Computed values

| crystal | symmetry | functional | modulus of elasticity in shear [GPa] | modulus of elasticity in tension [GPa] |
|---|---|---|---|---|
| AgZr6C3S6 | P-31m | r²SCAN | 23 | 63 |
| CuAcTeSe | P2₁/c, monoclinic | r²SCAN+rVV10 | 31 | 78 |
| Bi₃₃GaIn₃₄O | P1, triclinic | r²SCAN | 13 | 33 |
| Sr₂Cs₃F₇ | I4/mmm, tetragonal | r²SCAN+rVV10 | 17 | 45 |
| RaAc11Sb4Te8 | Pmmm | r²SCAN+rVV10 | 26 | 68 |
| YPt8Cu4 | I4/mmm | r²SCAN | 52 | 144 |
| V₁₁Sc₃C₁₂ | C2/m, monoclinic | r²SCAN | 167 | 405 |
| Hf2Si3 | P-4m2 | r²SCAN | 73 | 187 |